Simulation summary

compound	symmetry	system	theory	remark	result
S in place of one Co atom 3.8 Å below the Si-terminated CoSi2(111) surface	-	-	rev-vdW-DF2	this method missed its lab check on pure metals; the thin clean slab is slightly more stable with its upper planes slid	substitutional formation energy (S from H$_2$S(g) − H$_2$(g), Co to ferromagnetic solid Co) 1.86 eV
the reaction CH3NHCH2* → CH3NHCH* + H* on Ru(0001)	-	-	harmonic transition-state theory on RPBE//rev-vdW-DF2	-	log10(k$_f$/s⁻¹) at 200 °C 10.1; log10(k$_f$/s⁻¹) at 300 °C 10.6; log10(k$_f$/s⁻¹) at 400 °C 11.0; log10 of the backward rate constant in site⁻¹ s⁻¹ at 300 °C and unit coverages 8.1
the Σ5 (210)[001] symmetric tilt grain boundary in bcc Mo	-	-	r²SCAN	this method missed its lab check	grain boundary energy 2.16 J/m^2; interfacial excess volume per unit area 0.24 Å
aluminum nitride (AlN)	-	B interstitial, direction-averaged, defect charge +1, carrier-phonon scattering not included	PBEsol (partly with r2SCAN force constants) + T-matrix and Boltzmann transport	the same calculation in r2SCAN missed its lab check on dopants that give free carriers; the defect's scattering is probably a little low	defect density threshold for 10% suppression of κ$_{ph}$ at T = 300 K 4.9e+18 cm⁻³; defect density threshold for 50% suppression of κ$_{ph}$ at T = 300 K 7.7e+19 cm⁻³
gas-phase reaction Co(C2H4)(CO)2(NO) → Co(C2H4)(CO)(NO) + CO	-	-	a collision-limit estimate on ωB97M-V//PBE0-D3(BJ)	not checked against measurements; the functionals disagree widely; spin-contaminated	maximum possible log10 k∞ at 200 °C, k∞ in s⁻¹ 9.4; maximum possible log10 k∞ at 300 °C, k∞ in s⁻¹ 10.9; maximum possible log10 k∞ at 400 °C, k∞ in s⁻¹ 12.0
elementary step CH$_2$NH$_2$* → CH$_2$NH* + H* at the Al/Rh-terminated (110) surface of RhAl	-	-	RPBE//rev-vdW-DF2	not checked against measurements	reaction energy relative to isolated adsorbed species, without coadsorbate interactions 0.12 eV
hydrogenated amorphous silicon carbonitride (a-SiCN:H, 39 at.% H, Si$_{36}$N$_{22}$C$_{28}$H$_{54}$ cell)	-	reaction Si-H + CH3OH → Si-OCH3 + H2 of one molecule with one Si-H bond, single typical site, bond length 1.5 Å, target Si coordination: 1 H, 1 N, 2 C, leaving H coordination: 1 Si	transition-state theory on r2SCAN+rVV10	not checked against measurements; the glass is a bond-switching model; no tunnelling or back reaction	log10 of the attempt frequency in s⁻¹ at 900 °C, including the zero-point energy factor 11.3
cubic nickel disilicide (NiSi$_2$)	Fm$\bar{3}$m	(211) face	RPBE//rev-vdW-DF2	not checked against measurements	γ$_{surf}$ 1.09 J/m^2
amorphous In-Zn-O with In:Zn = 1:2	-	O atom (bonded to 1 In and 3 Zn; 2.91 Å from the defect) at an O vacancy holding one H (charge +1; as H on metal; the missing O was bonded to 4 In; nearest metals In at 1.9 Å, In at 2.2 Å, In at 2.5 Å, Zn at 2.9 Å and In at 2.9 Å)	r²SCAN	such values missed their lab check; a learned potential made the glass	¹⁷O quadrupole coupling constant (C_Q) -2.21 MHz; η$_Q$ 0.65
a-In–Ga–Zn–O with cation ratio In:Ga:Zn = 2:2:1	-	O atom (bonded to 1 In, 1 Ga and 1 Zn at 1.83 to 2.07 Å), melt-quench model no. 7, without defects	LAK on r2SCAN geometries	such values missed their lab check; a learned potential made the glass	¹⁷O quadrupole coupling constant (C_Q) 4.09 MHz
CH$_2$CCHCCH adsorbed on the Al/Ir termination of IrAl(110)	-	-	rev-vdW-DF2	this method missed its lab check	ΔE$_{ads}$ (negative for stable adsorption) -3.64 eV; formation energy ΔE$_f$ with respect to gaseous CH$_4$ and H$_2$ 5.73 eV
a single Cu adatom on Si(100)-(2×1), with one Cl on each dimer atom	-	-	transition-state theory on HSE06//r2SCAN+rVV10 with r2SCAN+rVV10's prefactor	the same calculation in r2SCAN+rVV10 missed its lab check on barriers; the adatom is metastable, as it's lower once it enters or rearranges the surface; may depend on the cell and k-mesh	hopping rate per path in the easiest direction at 25 °C 5.4e+08 s⁻¹; hopping rate per path in the easiest direction at 100 °C 3.4e+09 s⁻¹; hopping rate per path in the easiest direction at 250 °C 2.7e+10 s⁻¹; hopping rate per path in the easiest direction at 400 °C 8.8e+10 s⁻¹